compound & space group & functional & g(E$_{F}$) [per eV per atom] \\
\hline
orthorhombic BaNiP & Cmce & r2SCAN meta-GGA & 0.033 \\
Sr2MgIn3Sn4 & P-4m2 & r2SCAN meta-GGA & 0.28 \\
monoclinic HfZr$_{5}$C$_{5}$ & C2/m & r2SCAN meta-GGA & 0.32 \\
orthorhombic Sr$_{4}$Pt$_{3}$Ga & Pmm2 & r2SCAN meta-GGA & 0.36 \\